* SrCO3 [R3m], -1% uniaxial strain along [1-100]: DFT-PBEsol static dielectric constant 8.5 [experiment: unstrained SrCO3 (strontianite, Pnma): static permittivity 8.85 (at 1 MHz)]
* Cs2BaCd2Se4 [C2/m], +3.6% uniaxial strain along [100]: DFT-PBEsol static dielectric constant 11.5
* wurtzite-derived Zn2PN3: r²SCAN+D4 static dielectric constant 10.2
* SnLi2O3 [No. 65]: DFT-PBEsol static dielectric constant 11.7
* YTaO4 [I-4m2]: DFT (LDA) static dielectric constant 87.8
* ordered Cd0.5Mg0.5S0.5Se0.5 [No. 156]: DFT-PBEsol static dielectric constant 8.4
* Cs3H2F [No. 71], under biaxial strain of +1.5% in the (001) plane: DFT-r2SCAN static dielectric constant 10.0
* Mg2BeS3 [Cc]: DFT-PBEsol static dielectric constant 7.3
* AuCa2O2Br [No. 166]: DFT-r2SCAN static dielectric constant 8.7
* Ga2AlP2Sb [No. 8], under biaxial strain of -2% in the (100) plane: DFT-r2SCAN (remark: doubtful) static dielectric constant 11.9
* Al2Ga4P3As3 [No. 115]: DFT-r2SCAN static dielectric constant 11.5
* NaLuPo2 [R-3m], +1.6% uniaxial strain along [11-20]: DFT-r2SCAN static dielectric constant 15.8
* NbScMg2O6 [No. 12]: DFT-PBEsol static dielectric constant 158.7
* V2HfSrO8 [No. 12], ε_[001] = -1.5%, uniaxial: DFT-PBEsol static dielectric constant 13.0
* LiHSe [No. 40]: DFT-r2SCAN static dielectric constant 5.1
* ordered AlP0.6As0.4 [No. 8], under 2 GPa pressure: DFT-PBEsol static dielectric constant 10.8
* BiTeF [No. 186], under biaxial strain of -2% in the (0001) plane: DFT-r2SCAN static dielectric constant 31.2
* KCdSbBr3Cl3 [P1]: DFT-PBEsol static dielectric constant 11.2
* baddeleyite-type NbNO [No. 14], biaxially strained by +1.5% in the (010) plane, cell otherwise fixed: DFT-r2SCAN static dielectric constant 30.6
* ordered In0.25Al0.75P0.5As0.5 [No. 160], under biaxial strain of -1% in the (0001) plane: DFT-r2SCAN static dielectric constant 10.5
* scheelite-type ScVO4 [I41/a], -0.75% biaxial strain in the (001) plane: r²SCAN+D3(BJ) static dielectric constant 20.5
* IrLiRb2I2Br4 [No. 12]: DFT-PBEsol static dielectric constant 8.9
* ZrMg2O4 [No. 12]: DFT-r2SCAN static dielectric constant 14.4
* InS [Pnnm]: DFT-r2SCAN static dielectric constant 13.6